Mg3Rh2Sb4 in P3m1
functional: r2SCAN+rVV10
mean atomic volume: 22 Å^3/atom

Cr$_2$Ge$_3$O$_{10}$ in Cm
functional: r2SCAN+rVV10
mean atomic volume: 9 Å^3/atom

Nb3Ag5 in P-1
functional: r²SCAN
mean atomic volume: 18 Å^3/atom

Ti$_4$Cr$_2$AlSn in I$\bar{4}$2d
functional: r²SCAN
mean atomic volume: 17 Å^3/atom

Be2GeO4 in I-42d
functional: r²SCAN
mean atomic volume: 9 Å^3/atom

V$_2$MoSe$_6$ in P6$_3$/mmc
functional: vdW-DF-cx
mean atomic volume: 20 Å^3/atom

TiWS$_4$ in P6$_3$/mmc
functional: r²SCAN
mean atomic volume: 19 Å^3/atom

GeNbO$_4$ in P1
functional: r²SCAN
mean atomic volume: 14 Å^3/atom